Calculated properties

We ran RPBE on rescaled r²SCAN geometries on a free-standing 0.64 nm diameter [0001] nanowire of Ru [P63/mmc] (10 atoms per repeat) (remark: this method missed its lab check on elements' work functions) and found that its work function is 4.24 eV. We ran r²SCAN+rVV10 on Cu grown pseudomorphically on Ti(0001) (1 ML) (remark: the slab's magnetism may be an artefact) and found that its work function is 3.70 eV, its shortest distance from the first layer to substrate Ti is 2.59 Å, its magnitude of the top layer's Hirshfeld spin moment per atom is 0.00 μB and its top layer's d-band centre relative to the Fermi level is -2.87 eV. We ran RPBE on rescaled r²SCAN geometries on a freestanding 3.94-nm-thick (100)-oriented thin film of Mo [#229] (25 monolayers) (remark: this method missed its lab check on elements' work functions) and found that its work function is 3.65 eV. We ran r²SCAN+rVV10 on Re grown pseudomorphically on Pd(110) (3 ML film) (remark: the program warned about an electronic state; the slab's magnetism may be an artefact) and found that its work function is 4.54 eV, its shortest distance from the first layer to substrate Pd is 2.75 Å, its Bader charge per atom of the first layer is 0.34 e, its magnitude of the top layer's Hirshfeld spin moment per atom is 0.01 μB and its top layer's d-band centre relative to the Fermi level is -0.83 eV. When a suspended 0.6 nm diameter [100]-oriented nanowire of CuAl$_{2}$ [#140] (12-atom Al$_{8}$Cu$_{4}$ repeat unit) is calculated with RPBE on rescaled r²SCAN geometries (remark: this method missed its lab check on elements' work functions; partly reconstructed from the ideal cut), the work function is 4.04 eV. When one Na atom on free-standing graphene with a divacancy whose 4 rim atoms each carry one H (where it lands, in a periodic sheet of 74 atoms) is calculated with r²SCAN+rVV10, the work function (on the atom's side) is 2.86 eV. We ran rev-vdW-DF2 on CN* on Cu(111) (surface cell area 0.9 nm²) (remark: at best metastable in rev-vdW-DF2) and found that its work function (11.1 per nm²) is 8.78 eV, its mean Bader charge per adsorbate (11.1 per nm²) is -0.45 e, its work function (13.3 per nm²) is 9.85 eV and its mean Bader charge per adsorbate (13.3 per nm²) is -0.37 e. We ran RPBE//r²SCAN+rVV10 on Ni(111) slab, initially bare, with Cl surface coverage of 19.2 atoms per square nanometre (0.62 nm² surface cell) (remark: a lower structure may exist; a rebuilt layer, which a real surface needn't reach; its electronic state is in doubt; r2SCAN+rVV10 missed its lab check on level shifts) and found that its work function is 6.01 eV and its change in work function from the unmodified surface is 1.09 eV. We ran RPBE//r²SCAN+rVV10 on initially bare CoSi2(111), ending in a Si-Co-Si trilayer, after adsorbing 12.8 F per nm² (1.10 nm² cell) (remark: a rebuilt layer, which a real surface needn't reach) and found that its work function is 6.51 eV and its change in work function from the unmodified surface is 1.46 eV. When Zn grown pseudomorphically on Mg(0001) (2 ML film) is calculated with r²SCAN+rVV10, the work function is 4.22 eV, the shortest distance from the first layer to substrate Mg is 2.83 Å and the magnitude of the top layer's Hirshfeld spin moment per atom is 0.00 μB. We ran r²SCAN on a freestanding 1.85-nm-thick (0001)-oriented thin film of WC [#187] (13-layer slab, W-terminated on both sides) (remark: this method missed its lab check on elements' work functions) and found that its work function is 5.13 eV. We ran PBEsol on rescaled r²SCAN geometries on a freestanding 1.77-nm-thick (001)-oriented thin film of NbAs [#109] (thickness: 12 atomic layers, termination: asymmetric (Nb on top), adsorbate: O (ordered, top side only), coverage: 8.3 atoms/nm²) (remark: this method missed its lab check on elements' work functions) and found that its work function (mean of the top and bottom faces) is 5.16 eV. We ran rev-vdW-DF2 on an adlayer of atomic B on Co(0001) (0.85 nm² cell) (remark: at best metastable in rev-vdW-DF2; lies above a mixture of thinner and denser layers in rev-vdW-DF2; may be far too high, as forms that rebuild the surface were set aside) and found that its work function (14.1 per nm²) is 4.86 eV and its mean Bader charge per adsorbate (14.1 per nm²) is -0.10 e. When a full inhibitor layer of CF3C2H4SH (bound by CF3C2H4SH → C3H4SF3* + ½ H2) on clean tungsten (110) surface (1.48 nm² supercell, coverage of 6.1 molecules/nm²) is calculated with r²SCAN+rVV10 (remark: its electronic state is in doubt), the work function is 5.39 eV. When a full inhibitor layer of butylphosphonic acid (bound by BuPO3H2 → PC4H10O3* + ½ H2) on clean platinum (111) surface (1.67 nm² supercell, coverage of 4.8 molecules/nm²) is calculated with r²SCAN+rVV10 (remark: the full layer is bonded otherwise than a lone molecule), the work function is 6.42 eV. When a COD overlayer on Rh(111) (1.01 nm² cell, cod: 1,5-cyclooctadiene) is calculated with rev-vdW-DF2, the work function (1.0 per nm²) is 4.00 eV, the mean Bader charge per adsorbate (1.0 per nm²) is -0.07 e, the work function (2.0 per nm²) is 3.94 eV, the mean Bader charge per adsorbate (2.0 per nm²) is -0.15 e, the work function (3.0 per nm²) is 3.94 eV and the mean Bader charge per adsorbate (3.0 per nm²) is -0.19 e.